InAl3Sb4 in I-42m was studied in r²SCAN+rVV10, where its crystallographic density Dx equals 4.66 g/cc, its energy relative to competing phases equals 2 meV atom⁻¹ and its cohesive energy per atom equals 3.36 eV/atom.
orthorhombic Cs2SnS3 in Cmcm was studied in r²SCAN+rVV10, where its heat of formation equals -1.1 eV/atom.
tetragonal RbAuS2 in P4/mbm was studied in r²SCAN+rVV10 (remark: without LO-TO splitting), where its top zone-centre optical mode equals 333 cm⁻¹.
hexagonal ErGaO3 was studied in DFT-r2SCAN, where its heat of formation equals -3.1 eV/atom.
rhombohedral NbSeCl in R3m was studied in r²SCAN+D4, where its total magnetic moment per atom equals 0.0 Bohr magnetons per atom.
tetragonal Li2NiMnO4 in I-4m2 was studied in r²SCAN+U, where its crystallographic density Dx equals 4.70 g/cc, its energy relative to competing phases equals 84 meV atom⁻¹ and its N(EF) equals 0.18 per eV per atom.
orthorhombic LaBC5 in Amm2 was studied in DFT-r2SCAN, where its crystallographic density Dx equals 4.52 g/cc, its energy relative to competing phases equals 26 meV atom⁻¹, its cohesive energy per atom equals 7.12 eV/atom and its N(EF) equals 0.11 per eV per atom.
Within r²SCAN, harmonic, monoclinic RuSb2Te in P21/c (element: Sb) is found to have a one-dimensional root-mean-square displacement of antimony at 298 K from r2SCAN of 0.073 angstrom.
Within perturbation theory for the Raman spectrum (r²SCAN, on vdW-DF3-opt2's modes), ZrP2O6 in R-3 is found to have a Raman scattering efficiency of the strongest peak in the 700–1400 cm⁻¹ range of 296.4 10⁻⁹ per cm and steradian, a contribution of the strongest Raman mode between 700 and 1400 cm⁻¹ to the total peak area above 50 cm⁻¹ (without longitudinal optical modes) of 64 % and a total Raman efficiency S_tot in the 700–1400 cm⁻¹ window without LO lines of 311.7 10⁻⁹ per cm and steradian.
Li7MgB7 in P-6m2 was studied in DFT-r2SCAN, where its phonon contribution to the resistivity at T = 300 K along the best-conducting axis equals 4.32 uOhm cm, its ratio of the resistivity along the least conductive direction to that along the most conductive equals 11.40, its phonon-limited resistivity at 77 K from the Ziman formula (r2SCAN) equals 1.13 uOhm cm, its temperature coefficient of the phonon-limited resistivity at 300 K in r2SCAN equals 0.423 % per K, its Drude momentum relaxation time at T = 300 K calculated with r²SCAN equals 17.0 fs and its ħω_p (r²SCAN) equals 5.11 eV.
BeBP3O10 in P21 was studied in r²SCAN+rVV10, where its total magnetic moment per atom equals 0.0 Bohr magnetons per atom.
Within anisotropic Eliashberg theory in PBEsol, hexagonal MgRh6BeP3 in P-6m2 is found to have a Tc (aniso. Eliashberg) of 0.1 K.
Mg7H12F2 in C2/m was studied in DFT-HSE06, where its total magnetic moment per atom equals 0.0 Bohr magnetons per atom.
Within HSE06, on the structure from r²SCAN, of the electrons alone, at long wavelengths, NaAuF4 in I4/mcm is found to have a Δn (HSE06) of 0.043 and an index of refraction calculated with HSE06 of 1.542.
rhombohedral PbHgO3 in R-3c was studied in DFT-HSE06, where its calculated energy gap equals 0.0 eV.
Within DFT-r2SCAN, hexagonal Zr5Sb4 in P63/mcm is found to have a V/N of 22 Å³/atom.
Heusler Pd2ZrAl in Fm-3m was studied in r²SCAN, for the best-conducting or the mean polarisation, where its lowest plasmon energy for the most conductive or the average polarisation equals 14.91 eV.
Within DFT-r2SCAN, orthorhombic CaTh2N2H4 in Imm2 is found to have a total magnetic moment per atom of 0.0 Bohr magnetons per atom.
rhombohedral NaTlSe2 in R-3m was studied in DFT-r2SCAN, where its total magnetic moment per atom equals 0.0 Bohr magnetons per atom.
Within DFT-PBEsol, cubic LiCuSb in F-43m (wavelength: 555, thickness: 10) is found to have a 555 nm reflectivity contrast between light polarizations of 0 points.
orthorhombic K2Zn2SbP in Pmm2 was studied in DFT-r2SCAN, where its heat of formation equals -0.5 eV/atom.
triclinic Th4(B12O20)(PO4)4 in P-1 was studied in DFT-r2SCAN, where its electronic dielectric constant equals 2.59, its lowest zone-center optical phonon frequency equals 18 cm⁻¹ and its highest phonon frequency at Γ with the non-analytical term correction equals 1595 cm⁻¹.
Within DFT-HSE06, rhombohedral SrSn2P2 in R-3m is found to have a calculated direct gap Eg^dir of 0.24 eV.
Within DFT-r2SCAN, hexagonal Sr10V6O25 in P-6 is found to have a V/N of 16 Å³/atom.
tetragonal Mg2Ag2Al in I4mm was studied in r²SCAN, from the optical spectrum, where its Drude plasma frequency equals 6.49 eV.
tetragonal Nb2Au3Cd2 in I4/mmm was studied in r²SCAN+rVV10, from the Fermi surface, where its average plasma frequency ωp equals 5.46 eV.
monoclinic LiCu3Se2 in C2/m was studied in r²SCAN+rVV10, where its crystallographic density Dx equals 5.94 g/cc, its energy relative to competing phases equals 62 meV atom⁻¹ and its cohesive energy per atom equals 3.64 eV/atom.
Within DFT-r2SCAN, orthorhombic BaCl2 in Pnma (remark: without LO-TO splitting) is found to have a top zone-centre optical mode of 204 cm⁻¹.
Within PBEsol, for the best-conducting or the mean polarisation, Ti2B3 in Cmcm (wavelength: 450, thickness: 10) is found to have a lowest plasmon energy for the most conductive or the average polarisation of 9.39 eV.
rhombohedral InNbF6 in R-3 was studied in G0W0 with spin-orbit coupling, where its calculated energy gap equals 5.6 eV.
Within evGW0, HfZrSe2S4 in Pm is found to have a calculated energy gap of 1.4 eV.
orthorhombic Li2VO3(OH) in Pmn21 was studied in DFT-r2SCAN, where its total magnetic moment per atom equals 0.0 Bohr magnetons per atom.